According to vdW-DF-cx, rhombohedral hafnium zirconium sulfide (Hf$_2$ZrS$_6$) [#148] (-1% equibiaxial strain in (0001)) has an energy relative to the unstrained cell of 2.379 meV/atom and a mean in-plane stress, positive in tension of -1.801 GPa. At the MACE-MPA-0 (machine-learned potential) level, LaNi2P2 [I4/mmm] (+3.6% shear strain between [110] and [001]) shows an energy relative to the unstrained cell of 5.097 meV/atom and a shear stress of 2.977 GPa. According to MACE-MPA-0 (machine-learned potential), monoclinic Co$_2$Ni$_2$GeSi$_3$ [#6] (-1% [001] uniaxial strain) has an energy relative to the unstrained cell of 0.520 meV/atom and a uniaxial stress, positive in tension of -1.348 GPa. According to PET-MAD-S 1.6 (machine-learned potential), monoclinic Mg$_4$S$_3$Te [#6] (+2.25% [010] uniaxial strain) has an energy relative to the unstrained cell of 1.963 meV/atom and a uniaxial stress, positive in tension of 1.093 GPa.